Rb2PdBr6O18 (R-3) | DFT (r2SCAN) | ΔE_f -0.15 eV/atom
TiSn2O6 (P42/mnm) | DFT (r2SCAN) | ΔE_f -2.33 eV/atom
B1 NbC | DFT (r2SCAN) | ΔE_f -0.64 eV/atom; vs lab value: formation enthalpy = -33 kcal/mol (NaCl type, 298 K)
Nb3CsO8 (P2_1/m) | DFT (r2SCAN) | ΔE_f -2.80 eV/atom
BiInO4 (P2/c) | r²SCAN+rVV10 | ΔE_f -1.36 eV/atom
InSc2Se (P6_3/mmc) | DFT (r2SCAN) | ΔE_f -1.13 eV/atom
W5V5Si6 (Cm) | DFT (r2SCAN) | ΔE_f -0.41 eV/atom
ZrSc8Si2N6 (R-3) | DFT (r2SCAN) | ΔE_f -1.63 eV/atom
Hf3Pd4As4 (Pm) | DFT (r2SCAN) | ΔE_f -0.85 eV/atom
double perovskite WMgSr2O6 (I4/m) | r²SCAN+rVV10 | ΔE_f -3.08 eV/atom
Zr3SiO8 (I-42m) | r²SCAN+rVV10 | ΔE_f -3.60 eV/atom
Cu40Ba4P16N (P1), spin-unpolarized | DFT (r2SCAN) | ΔE_f -0.25 eV/atom